When hcp-Ti symmetric tilt GB, GB plane (22-41), tilt axis [1-100] is calculated with RPBE (remark: the same calculation in r2SCAN missed its lab check; may depend on the cell's size), the grain boundary energy per unit area is 0.586 J m-2.